Computed values

[r2SCAN+U] BaCrReO₆ (space group P312): K_0 = 96 GPa
[DFT-r2SCAN] ZrIn (space group P4/mmm) (remark: −0.44 eV on another face): hydrogen adsorption energy calculated with the r²SCAN functional = -0.78 eV
[r2SCAN+rVV10] BaZnVF7 (space group P21/c) (remark: the magnetic order is undecided): maximum local magnetic moment = 1.48 Bohr magnetons, saturation magnetization = 0.18 T, lowest energy among non-FM spin configurations, referenced to FM = 0.0 meV per magnetic atom
[rev-vdW-DF2] Sb4As2Se3 (space group P-3m1): total magnetic moment per atom = 0.00 μB per atom
[DFT-r2SCAN] Ba2CuScO4 (space group P4/mmm), face: (0 0 1): E_surf of the energetically most favourable (001) termination = 0.92 J/m², Φ_(001) (most stable termination) = 4.06 eV
[the study of adsorption in HSE06 (starting from r2SCAN's structures)] In₂Ga₃P₃S₃(010) surface (space group Cm), slab: large: energy of adsorption of CO from the Heyd–Scuseria–Ernzerhof (HSE06) functional = -0.19 eV
[r2SCAN+rVV10] Tl₂Zn₃F₈ (space group R3̄m): G = 14 GPa, tensile modulus = 37 GPa
[r2SCAN+rVV10] Sr₈As₅Cl (space group I4̄): total magnetic moment per atom = 0.00 μB per atom